- MgSnN2 (space group P-6m2), neutral N vacancy (V_{N}) (next to 2 Mg and 3 Sn), 32-atom simulation cell, with respect to the elemental phases: LDA (remark: doubtful: it includes the strain energy of another functional's geometry) formation energy 1.43 eV
- HfC (space group P63/mmc), neutral C vacancy (V_{C}), C-rich environment, 32 atoms per supercell: SevenNet-l3i5 (machine-learned potential) formation energy 1.94 eV